Computed values

Within r2SCAN+D3(BJ)-ATM, the Vac_Zn⁰ defect in ZnSr2Ba (space group C2/m, no. 12) (32-atom host supercell) is found to have a D(E) averaged from about 0.4 eV below to about 0.4 eV above E_F of 1.002 states/eV per atom.